r²SCAN+rVV10 predicts that initially bare InP(110), after adsorbing 4.1 Cl per nm² (1.47 nm² cell) (remark: a rebuilt layer, which a real surface needn't reach; from a provisional projection) has a pre-modification ⟨ICOHP(In–P)⟩ over unbroken backbonds of outward-displaced surface In coordinated by 2 added Cl of -5.07 eV and an avg. intact In-P back-bond ICOHP (after modification, lifted surface In bonded to 2 added Cl) of -4.34 eV.